* Au1 In2 Pd1 (Fm-3m), (110) face: DFT-r2SCAN surface energy 0.56 J/m2